Crystal; Symmetry; System; Method; Remark; Result
cobalt(II) oxide (100) covered by lead selenide (100); -; -; r2SCAN+rVV10 with HSE06 band edges; this method missed its lab check; conduction-band edge of PbSe above that of CoO -2.85 eV
In0.25Al0.625Ga0.125N/GaN on ZnO(0001); -; -; HSE06 + SOC; the electron barrier from the first layer into the second missed its lab check; conduction-band edge of GaN above that of In0.25Al0.625Ga0.125N -0.016 eV
monoclinic Pt2Ni8Sb; No. 12; -; r2SCAN + SOC; -; "μ_orb of Pt (spins ∥ [1 0 0.54]) 0.078 μ_B; μ_orb of Pt (spins ∥ [0.02 0 1]) 0.081 μ_B"
bismuth niobate (010) on top of silica(101) (P41212); -; -; r2SCAN+rVV10; -; "work of separation 0.96 J m-2; interface dipole Δ -0.62 eV"
bismuth oxybromide/bismuth selenide van der Waals heterostructure; -; -; HSE06 with a spin-orbit shift; -; "calculated band gap of Bi2Se3 0.792 eV; calculated band gap of BiOBr 3.008 eV"
bismuth metasilicate (100) covered by beryllium selenide (110); -; -; r2SCAN+rVV10 with HSE06 band edges; this method missed its lab check; conduction-band edge of BeSe above that of Bi2SiO5 1.02 eV
hexagonal GeSi; No. 187; -; r²SCAN; -; "powder SHG coefficient 0.94 pm/V; maximum SHG coefficient d for parallel pump and harmonic polarizations 1.36 pm/V; Miller's delta 0.001 pm/V"
tetragonal Au4Pt2La; No. 139; -; r²SCAN; -; "Au-site V_zz 23.9 ×10²¹ V/m²; asymmetry parameter of the electric field gradient at Au 0.97; absolute value of eQV_zz/h at the gold nucleus 317 MHz; highest ν_NQR(Au) 181 MHz"
CuBS2; I-42d; interstitial B, in the growth that favours it most; r2SCAN with HSE06 band edges; further charges may be stable; defect formation energy with E_F halfway between the VBM and CBM 3.51 eV
tetragonal Pt7HfGe2; No. 139; -; r²SCAN; -; Ge-site V_zz 0.38 ×10²¹ V/m²
tetragonal Pd2FeSc3; No. 123; -; r²SCAN; -; mean Fe spin magnetic moment including the spin polarization it induces 1.21 μ_B
BiITe on GaS; -; -; r2SCAN+rVV10 with HSE06 band edges; -; conduction-band edge of BiITe above that of GaS -1.214 eV
cubic ZrPtBa2O6; No. 225; Nb_Zr defect, in the growth limit that most favours this defect; r2SCAN with HSE06 band edges; further charges may be stable; defect formation energy with E_F halfway between the VBM and CBM 0.52 eV
V2Fe4GeSi; P4/mmm; -; r2SCAN + SOC; -; "orbital magnetic moment of iron with spins along c 0.028 μ_B; Fe orbital moment for magnetization along [1 −1 0] 0.028 μ_B"
tetragonal ZrMgSc2; No. 99; -; r²SCAN; -; "T_N 138 K; MFA critical temperature T_c 299 K; Weiss temperature θ_W 272 K"
monoclinic RuLa3I3; No. 11; -; r2SCAN + SOC; The undoped crystal's own electrons and holes change the coefficient by 10 μV/K or more up to 10²⁰ per cm³ at 300 K, up to 10²⁰ at 600 K and up to 10²¹ at 900 K, and the second set's often at heavier doping and lower temperature too. Those values hang on the overlap, and on giving electrons and holes the same relaxation time. r2SCAN can close a real gap; intrinsic Seebeck coefficient along the second most conductive axis at 600 K 50 μV K⁻¹
triclinic C28H32O4S2; No. 2; -; r2SCAN+rVV10 shifted to the HSE06 gap; -; "optical absorption coefficient for vertical transitions at a wavelength of 589 nm 13 per μm; limiting efficiency of a 0.5-micrometre-thick solar cell based on the direct absorption spectrum 23.8 %"
tetragonal BiAuAg6; No. 123; 197Au Mössbauer effect; r²SCAN; -; "nuclear quadrupole splitting of Au 0.39 mm/s; Au-site V_zz 3.69 ×10²¹ V/m²; asymmetry parameter of the electric field gradient at Au 0.00"
triclinic TiBa4N4; No. 2; Vac_Ba defect, Wyckoff position 2i (0.25, 0.73, 0.46); r2SCAN with HSE06 band edges; -; unpaired electron number in the q = +2 state 2
Mg2Ir2P; P4/mbm; -; r²SCAN; -; "Ir-site V_zz -13.5 ×10²¹ V/m²; asymmetry parameter of the electric field gradient at Ir 0.55"
antimony(0001) contact to single-layer lead iodide; -; -; r2SCAN+rVV10 with HSE06 band edges; this method failed a lab check: a barrier's change between two contacts, against spectra; n-type Schottky barrier height -0.039 eV
TiBi; P63/mmc; -; r2SCAN + SOC; -; "magnetocrystalline anisotropy constant 0.13 MJ/m³; E_MAE 0.038 meV per magnetic atom"
CrGeIrO6; P42nm; -; r2SCAN+U; -; calculated E_g (with SOC) 0.31 eV
cubic Ir2TiMg3; No. 227; -; r²SCAN; -; "Ir-site V_zz -7.77 ×10²¹ V/m²; asymmetry parameter of the electric field gradient at Ir 0.00; absolute value of eQV_zz/h at the iridium nucleus 153 MHz; highest ν_NQR(Ir) 76.6 MHz"
orthorhombic MnAlGe (manganese aluminum germanide); No. 62; -; r²SCAN; -; "T_N 739 K; Weiss temperature θ_W -46 K; lowest spin-wave speed c_min 53 km s⁻¹"
monoclinic NbLaCa2O6; No. 7; Vac_La defect, in the growth limit that most favours this defect; r2SCAN with HSE06 band edges; -; defect formation energy ΔH_D,q (q = +3, E_F = E_V) 1.47 eV
tetragonal IrRh3Ca2Si4; No. 115; 193Ir Mössbauer effect; r²SCAN; -; "nuclear quadrupole splitting of Ir 2.79 mm/s; Ir-site V_zz 18.1 ×10²¹ V/m²; asymmetry parameter of the electric field gradient at Ir 0.00"
orthorhombic Hg2TeO3 (mercury(I) tellurite); No. 28; holes in the valence band; r2SCAN + SOC; -; Seebeck coefficient at 300 K and a carrier concentration of 1e+21 cm⁻³ 28 μV K⁻¹
trigonal Ge2Sb2Se5; No. 164; holes in the valence band; HSE06 + SOC; -; "Seebeck coefficient at 600 K and a carrier concentration of 1e+18 cm⁻³ -9 μV K⁻¹; Seebeck coefficient at 600 K and a carrier concentration of 1e+19 cm⁻³ -1 μV K⁻¹"
trigonal ScCuS2; No. 156; vanadium on the Sc site; DD-RSH-CAM; -; "(-/0) level relative to the valence band maximum 0.89 eV; (-/0) level's depth below the conduction band minimum 1.38 eV"
ZnV2O4; I41/a; V 2p core level, reference: vanadium, in space group 229; r²SCAN; -; "core-electron binding energy (CEBE) measured from the VB top 512.25 eV; relaxation contribution to the binding energy shift -0.27 eV"
monoclinic Pt3Mg2O8; No. 12; F_O defect, Wyckoff position 4i (0.4, 0, 0.63); HSE06; further charges may be stable; (-/0) level's depth below the conduction band minimum 0.76 eV